Within r2SCAN+rVV10, the reaction La-O + H2O → La-OH + H-O of one molecule with one La-O bond in amorphous LaAlO3 (at one 2.5 Å bond picked for a low transition state, with the attacked La bonded to 6 O, and the leaving O to 1 Al and 3 La at angles of 91°, 111° and 141° to the bond, with the molecule beside it, before it reacts) (remark: a learned potential made the glass; other bonds change too) is found to have a q$_{Bader}$(attacked La) of 2.17 e, an atoms-in-molecules (AIM) net charge of the leaving oxygen of -1.52 e, a Bader charge q of the O from the incoming molecule of -1.37 e and a partial charge (Bader) on the transferred H of 0.65 e.
Within ωB97X-D3(BJ), gaseous SnH2Et⁻ (singlet, anion of: ethyldihydridotin) is found to have a Hirshfeld atomic charge of Sn of -0.26 e, a Hirshfeld net atomic charge of each hydrogen atom bonded only to the central tin atom of -0.19 e and a Hirshfeld fragment charge of C2H5 of -0.36 e.
hexafluorobutadiene adsorbed on bare Ti(0001) (molecular adsorbate, areal density 0.84 nm⁻²) was studied in r2SCAN+rVV10 (remark: this method missed its lab check; the slab's magnetism is unchecked; the slab's magnetism is probably much exaggerated; at best metastable, as a reacted form is lower in r2SCAN+rVV10), where its binding energy to the surface (negative if bound) equals -0.50 eV.
Within PBE0-D3(BJ)//ωB97X-D3(BJ), dissociative electron attachment to gas-phase Mo(OH)$_3$ forming OH⁻ and Mo(OH)$_2$ (remark: not checked against measurements) is found to have a thermochemical threshold at 0 K of 2.77 eV.
Ru(0001) surface under thermal ALD of Ru with RuCl4, O2 and H2 supplied in turn (doses: 10 Pa for 2 s then 100 Pa for 10 s then 100 Pa for 10 s, with 5 s purges) was studied in a mean-field microkinetic model on rev-vdW-DF2 (worse than guessing on published processes) (remark: this model missed its lab check; no growth of Ru, with solid RuO2 favoured; that may be false, as this functional puts deposition too far uphill), where its net GPC (Ru, 100 °C) equals 0.00 atoms/nm².
The vacancy–H complex (V$_\text{In}$–H$_\text{i}$) in c-In$_2$O$_3$ (charge -1, spin 1/2, on the In site with 6 O at a mean 2.19 Å, about C1 symmetry, nucleus: O with 4 In at 2.17 to 2.26 Å, 2.67 Å from the atom with the most spin) was studied in DFT-HSE06 (remark: this charge is never the stable one), where its p-projected spin magnetization within the atom's PAW sphere equals 0.057 electrons.
Within DFT-PBEsol, Cu [Fm-3m] (under a constant hydrostatic pressure of 8 GPa, in tension along [100], other stresses relaxed, stress and strain counted from the hydrostatic state) (remark: past the first instability in r2SCAN) is found to have a tensile stress (true) at 25% extension of 31.4 GPa, a tensile stress (true) at 27.5% extension of 33.3 GPa, a tensile stress (true) at 30% extension of 34.8 GPa, a tensile stress (true) at 32.5% extension of 36.0 GPa, a tensile stress (true) at 35% extension of 36.8 GPa and a tensile stress (true) at 37.5% extension of 37.3 GPa.
Within r2SCAN+rVV10 on r2SCAN geometries, one Mg interstitial in hydrogenated amorphous silicon carbide, a-SiC:H, at 42% H (total cell charge 0, mean over cells of the lowest-energy site) (remark: not checked against measurements; the glass is a bond-switching model) is found to have a formation energy with μ_Mg = E(bulk Mg) of 0.79 eV and a formation energy with μ_Mg set to the energy of an isolated Mg atom of -1.03 eV.
Within ωB97M-V//ωB97X-D3(BJ), gaseous ReS3 (name: rhenium trisulfide) is found to have an energy of the optimised anion relative to the vertically formed anion of -0.19 eV.
an unsupported (001) thin film of brookite-phase TiO$_2$ with 6 cation layers (orientation given in the axes of a 9.2 × 5.4 × 5.1 Å cell, both faces clean) was studied in LDA on r2SCAN+rVV10 geometries (remark: not checked against measurements; these methods wrongly put other TiO2 phases below rutile), where its excess energy over the rutile-type (P42/mnm) bulk crystal equals 312.9 meV per cation and its energy of the parent bulk crystal relative to bulk rutile (P42/mnm) equals -31.7 meV per cation.
Within ωB97M-V/C-PCM//B3LYP-D4, the aqueous cleavage of the Si-As bond of SiH2(OH)-AsH2 (a cluster model of arsenic-doped silicon) by HF (extra explicit waters: 3, etchant: 1 M, mechanism: associative) (remark: this method missed its lab check) is found to have a Gibbs free energy of the reactant complex relative to the separated reactants at 25 °C of 26.6 kJ mol⁻¹, a relative Gibbs free energy of TS1 (Si-F bond forming and 2 H transfers, 25 °C, separated reactants set to zero) of 60.7 kJ mol⁻¹, a ΔG(INT) vs. separated reactants (adduct, 25 °C) of 50.6 kJ mol⁻¹, a relative Gibbs energy of TS2 at 25 °C (Si-As cleavage and 2 H transfers, separated reactants set to zero) of 57.9 kJ mol⁻¹ and a Gibbs free energy change from the separated reactants to the product complex at 25 °C of -67.3 kJ mol⁻¹.
Within r2SCAN ΔSCF on r2SCAN+rVV10 geometries, a surface Ru atom (bonded to 6 Al and 4 Ru, and to S of the adsorbate; 0.1 Å above the adsorbate-free surface's top heavy atom) beside reacted MeSH (split into CH3S (on Ru) and H (on Ru)) on bare RuAl(110) surface (θ = 1.00 nm⁻²) (remark: its lab check passed, but had no case like this; other products may be lower) is found to have a Ru 3d5/2 BE shift from the substrate signal of 0.34 eV, an initial-state term of ΔE$_B$(Ru 3d5/2) relative to the substrate line of 0.39 eV and a final-state relaxation term in BE(Ru 3d5/2) − BE(substrate Ru 3d5/2) of -0.05 eV.